Formula & Theory & Remark & Result \\
\hline
O vacancy with two H inside, in amorphous InGaO (cation ratio In:Ga = 1:2) & DD-PBE0 & a learned potential made the glass; not checked against measurements & standard deviation of the (+2/0) charge transition level over sites 0.28 eV; site-to-site variation (standard deviation) of the +2/0 level, after any energetically favourable hop at each charge 0.23 eV \\
V_O containing one H in amorphous In_1Ga_4Zn_1O_x & HISS & a learned potential made the glass; not checked against measurements; some of its traps are shallow in r2SCAN, and may ionise in a larger cell & standard deviation of the (+1/-1) charge transition level over sites 0.29 eV; site-to-site variation (standard deviation) of the +1/-1 level, after any energetically favourable hop at each charge 0.28 eV \\